First-principles data

[hybrid DFT (HSE06)] IrPS (space group Pca21): formation energy = -1.0 eV/atom